Computed values

Compound & Space group & Method & Result \\
\hline
Zr₂PtNiSn₂ & R3m & MACE-MPA-0 (machine-learned potential) & average volume per atom 20.6 Å3/atom \\
GaAl3As4 & Cc & TPSS & hole effective mass (harmonic mean over directions) 0.214 mₑ \\